Simulation summary

r2SCAN meta-GGA predicts that TaTi3Sr4O12 (Im-3m) has a formation enthalpy of -3.41 eV atom⁻¹.